DFT results

hybrid DFT (HSE06) gives Ag₂AuAlF₆ (space group C2/m) a calculated least direct gap of 3.11 eV, a calculated band gap with spin-orbit coupling of 2.98 eV and a calculated least direct gap with spin-orbit coupling of 3.09 eV.
r²SCAN+U gives FeP2TeO8 (space group P-1) an elastic constant (C11) of 54.7 GPa, an elastic constant (C12) of -3.0 GPa, an elastic constant (C13) of 14.3 GPa, an elastic constant (C22) of 27.4 GPa, an elastic constant (C23) of 9.3 GPa and an elastic constant (C33) of 85.2 GPa.